compound & case & method & remark & result \\
\hline
the aqueous equilibrium C6H6O2 ⇌ C6H5O2⁻ + H⁺ & ligand, in any protonation state: catecholate & ωB97M-V/SMD//B3LYP-D4 with 12 explicit outer waters & the method's mean absolute error on like measurements is 1.1 log units & ionisation constant pKa at 25 °C 9.5; standard Gibbs free energy of reaction at 25 °C 54.4 kJ mol⁻¹ \\
reaction [Ga(C$_{2}$H$_{6}$O$_{7}$P$_{2}$)(H$_{2}$O)$_{4}$]⁺(aq) ⇌ [Ga(C$_{2}$H$_{6}$O$_{7}$P$_{2}$)(OH)(H$_{2}$O)$_{3}$](aq) + H⁺(aq) & ligand, in any protonation state: 1-hydroxyethane-1,1-diphosphonate & LC-ωPBE-D3(BJ)/SMD//B3LYP-D4 with no outer waters and a literature proton hydration energy & the same calculation in ωB97M-V/SMD missed its lab check; the method's mean absolute error on like measurements is 4.1 log units & ionisation constant pKa at 25 °C 3.2 \\
the aqueous equilibrium [BF3(OH)]⁻ ⇌ [BOF3]²⁻ + H⁺ & - & PBE0-D3(BJ)/SMD//B3LYP-D4 with no outer waters and a literature proton hydration energy & the same calculation in ωB97M-V/SMD missed its lab check; the method's mean absolute error on like measurements is 4.1 log units & ionisation constant pKa at 25 °C 29.4 \\
formation of the [Sb(OH)$_{6}$]⁻ anion by H⁺ release from aqueous [Sb(OH)$_{5}$(H$_{2}$O)] & - & PBE0-D3(BJ)/SMD//B3LYP-D4 with 12 explicit outer waters & the same calculation in ωB97M-V/SMD missed its lab check; the method's mean absolute error on like measurements is 2.2 log units & ionisation constant pKa at 25 °C 3.5 \\